1. clean TiN(100) vs. a-SiO2 with 4.1 OH/nm², initial uptake of MoCl5 after the inhibitor CF3COOH (100 Pa; a full layer wherever it stays), gas-phase precursor at a pressure of 10 Pa: transition-state theory on r2SCAN+rVV10 (no better than guessing on published processes) (remark: this method missed its lab check on sticking probabilities; first steps on ideal surfaces, not a film's selectivity; one patch of a glass that a learned potential made; the slab has a lower form; this approach missed its lab check on selectivity; uptake on TiN(100) may be too low) orders of magnitude in uptake-rate ratio, TiN(100) over SiO2, at 250 °C -25.1